Within r²SCAN + SOC, PtSbS (P213, No. 198) (after r2SCAN structural relaxation) is found to have a Sharvin conductance per unit area through the (001) plane of 0.263 ×10¹⁵ S/m², a Sharvin conductance per unit area through the (110) plane of 0.263 ×10¹⁵ S/m² and a Sharvin conductance per unit area through the (111) plane of 0.270 ×10¹⁵ S/m².
NiP3 (Im-3) was studied in r²SCAN+rVV10//rev-vdW-DF2 (remark: not checked against measurements), where its harmonic Gibbs free energy of formation at 200 °C from solid Ni and black phosphorus equals -0.330 eV per atom, its harmonic Gibbs free energy of formation at 300 °C from solid Ni and black phosphorus equals -0.326 eV per atom and its harmonic Gibbs free energy of formation at 400 °C from solid Ni and black phosphorus equals -0.323 eV per atom.